Calculated properties

[r2SCAN] Ba2 Na2 O5 Sn1 (space group P4/mmm, #123): magnetization M = 0.00 μB per atom
[HSE06] ordered Hg0.75Cd0.25O (space group C2/m, #12): calculated bandgap energy = 2.41 eV